Simulation summary

| formula | case | functional | remark | result |
|---|---|---|---|---|
| bare Cu(111) | bis(cyclopentadienyl)dimethylhafnium adsorbed on a full inhibitor layer of acetylacetone (enol) (bound by Hacac → C5H7O2* + ½ H2; 2.7 per nm²), 1.48 nm² cell | transition-state theory on rev-vdW-DF2//r2SCAN+rVV10 | not checked against measurements; with estimated vibrations | log10 of the rate constant for non-dissociative desorption in s⁻¹ at 150 °C 12.0 |
| amorphous SiO2 with 4.1 OH/nm² | HfCl4 adsorbed on a full inhibitor layer of phenylphosphonic acid (bound by PhPO3H2 + OH* → PC6H6O3* + H2O; 3.4 per nm²), less one molecule per cell,, supercell area 1.45 nm², p_gas = 10 Pa | transition-state theory on rev-vdW-DF2//r2SCAN+rVV10 | not checked against measurements; one patch of a glass that a learned potential made; the slab has a lower form; with estimated vibrations | log10 θ_eq of the intact molecule at 250 °C, neglecting reactions 0.0 |
| native oxide of Co metal (wurtzite CoO(0001) model, 5.7 bridging OH groups per nm²) | reaction MoCl5 → MoCl4* + Cl* at a full inhibitor layer of 3-hexyne (bound by hexyne + H* → C6H11*; 2.8 per nm²), less one molecule per cell,, 1.40 nm² periodic slab model | r2SCAN+rVV10 | - | Bader charge on the reacting Co atom in the transition state 1.23 e; Bader charge on the reacting O atom in the transition state -0.85 e; Bader charge on the reacting Mo atom in the transition state 2.20 e; Bader charge on the reacting Cl atom in the transition state -0.66 e |
| TiN(111) with θ(O) = 1 at the next N sites and θ(H) = 1/3 on top of the O | reaction Ru(tmm)(CO)3 → Ru(tmm)(CO)2* + CO (Ru(tmm)(CO)3 = tricarbonyl(trimethylenemethane)ruthenium) at a full inhibitor layer of 3-hexyne (bound by hexyne + H* → C6H11*; 3.1 per nm²), less one molecule per cell,, 1.62 nm² periodic slab model | rev-vdW-DF2//r2SCAN+rVV10 | not checked against measurements; a spectator ligand has slipped on or left its metal; from a constrained structure, not a true saddle; the true top may be higher | saddle-point energy relative to the isolated reactants 2.73 eV; reaction barrier from the adsorbed state 3.13 eV; ΔE_TS = E_TS(with inhibitor) − E_TS(without inhibitor), best site on each surface 1.53 eV |
| HfO2 (amorphous, bare surface) | tricarbonyl(2,3-dimethylbutadiene)ruthenium adsorbed, 1.19 nm² periodic slab model | HSE06-D3(BJ)//r2SCAN+rVV10 | not checked against measurements; one patch of a glass that a learned potential made | non-dissociative adsorption energy (negative if bound) -1.36 eV |
| disordered RuO2 on Ru(0001) with an OH density of 3.8 nm⁻² (ruthenium native-oxide model) | reaction O-H* + Ru(EtCp)2 → O-Ru(EtCp)* + EtCpH (Ru(EtCp)2 = bis(ethylcyclopentadienyl)ruthenium) at a full inhibitor layer of acetic acid (bound by AcOH + OH* → C2H3O2* + H2O; 3.8 per nm²), less one molecule per cell,, supercell area 1.57 nm², p_gas = 10 Pa | transition-state theory on optB88-vdW//r2SCAN+rVV10 | not checked against measurements; its electronic state is in doubt; one patch of a glass that a learned potential made; the reference layer relaxed to a lower form; with estimated vibrations | log10(net TOF / s⁻¹) at 150 °C, without competing reactions -11.2; log10(net TOF / s⁻¹) at 250 °C, without competing reactions -9.4; log10(net TOF / s⁻¹) at 350 °C, without competing reactions -8.2 |
| amorphous Al2O3 with 7.2 OH/nm² | reaction WOCl4 → WOCl3* + Cl* at a full inhibitor layer of aniline (bound by aniline + OH* → C6H6N* + H2O; 4.5 per nm²), supercell area 1.11 nm², p_gas = 10 Pa | transition-state theory on rev-vdW-DF2//r2SCAN+rVV10 | not checked against measurements; from a constrained structure, not a true saddle; one patch of a glass that a learned potential made; the slab has a lower form; with estimated vibrations | log k (base 10, k in s⁻¹) for the surface reaction from the adsorbed state at 400 °C -22.3 |
| bare W(110) slab | reaction WOCl4 → WOCl3* + Cl* at a full inhibitor layer of butanethiol (bound by BuSH → C4H9S* + ½ H2; 6.1 per nm²), less one molecule per cell,, supercell area 1.48 nm², p_gas = 10 Pa | transition-state theory on r2SCAN+rVV10 | not checked against measurements; a lower path may exist; from a constrained structure, not a true saddle; its electronic state is in doubt; the adsorbed precursor is ionized, so this holds only at about one per cell; the inhibitors move aside, over an unknown barrier; the rate leaves out the wait in a deeper state, so may be far too fast; the reference layer relaxed to a lower form; the top may be a constrained point on the way into the layer; with estimated vibrations | log10 of the forward prefactor in s⁻¹ at 400 °C, with the adsorbed state as the initial state 12.2; log k (base 10, k in s⁻¹) for the surface reaction from the adsorbed state at 400 °C 9.1 |
| bare Ru(0001) slab | reaction C3H7O* + H2O → iPrOH + OH* at a full inhibitor layer of isopropanol (bound by iPrOH → C3H7O* + ½ H2; 3.8 per nm²), supercell area 1.57 nm², p_gas = 10 Pa | transition-state theory on rev-vdW-DF2//r2SCAN+rVV10 | r2SCAN+rVV10 missed its lab check on layers' densities and losses; a lower path may exist; a structure isn't fully relaxed | log10 of the back-reaction rate constant in s⁻¹ at 250 °C 10.4; log10 of the reaction probability per surface collision at 250 °C -5.5 |
| a-Si3N4 with an areal density of 4.3 per nm² for NH2 and 4.3 per nm² for NH | reaction N-H* + Ru(EtCp)(NC4H4) → N-Ru(NC4H4)* + EtCpH (Ru(EtCp)(NC4H4) = (ethylcyclopentadienyl)(pyrrolyl)ruthenium), supercell area 1.16 nm², p_gas = 10 Pa | transition-state theory on ωB97M-V//r2SCAN+rVV10 | r2SCAN+rVV10 missed its lab check on sticking probabilities; its edge-sharing tetrahedra may be unusually reactive; one patch of a glass that a learned potential made; the slab has a lower form | log k (base 10, k in s⁻¹) for the surface reaction from the adsorbed state at 250 °C -10.0 |
| hydroxylated hexagonal La2O3(0001) slab with a surface OH concentration of 10.0 nm⁻² | reaction Ru(tmm)(CO)3 → RuC7H6O3* (in which the surface's O-H bond parts; Ru(tmm)(CO)3 = tricarbonyl(trimethylenemethane)ruthenium) at a full inhibitor layer of butanethiol (bound by BuSH + OH* → C4H9S* + H2O; 5.8 per nm²), less one molecule per cell,, 1.20 nm² periodic slab model | r2SCAN+rVV10 | not checked against measurements; other bonds change too; the slab has a lower form; the surface has many forms, and lower ones may exist | reaction energy with the products still adsorbed, referenced to the separated reactants 1.44 eV |
| amorphous Ta2O5 with 4.7 OH per nm², carrying the product of Mo(cht)(CO)3 → Mo(cht)(CO)2* + CO | reaction Mo(cht)(CO)2* + H2 → MoH(CO)2(cht·H)* (with further changes of bonds), 1.27 nm² cell, gas at 10 Pa | transition-state theory on r2SCAN+rVV10 | not checked against measurements; a higher saddle may lie on the way; one patch of a glass that a learned potential made; other bonds change too; the product can fall back, so it assumes a further step that takes 1 s; the slab has a lower form | log10(net TOF / s⁻¹) at 150 °C, without competing reactions -17.9; log10(net TOF / s⁻¹) at 250 °C, without competing reactions -16.5; log10(net TOF / s⁻¹) at 350 °C, without competing reactions -15.7; log10(net TOF / s⁻¹) at 450 °C, without competing reactions -15.0 |